Computed values

With TASK on r²SCAN geometries, we obtain for indium-doped CdTe (F-43m) with a dopant concentration of 9.0×10²⁰ atoms/cm³ (6.25% of the cadmium replaced) (ordered neutral dopants, r2SCAN+rVV10 lattice parameters of the pristine host, spin-orbit coupling neglected) (remark: not checked against measurements; its carriers are neither clearly free nor bound) a theoretical mean position of the majority-spin In s level in the band gap with respect to the valence band top of 1.81 eV, a theoretical bottom of the In s in-gap level in the majority-spin channel, referenced to the valence band maximum of 1.69 eV, a theoretical top of the majority-spin-channel In s defect band in the gap, referenced to the VBM of 1.86 eV, a fractional occupation of the majority-spin In s level within the gap of 99 % and a fraction of the majority-spin In s in-gap state localized on In of 27 %.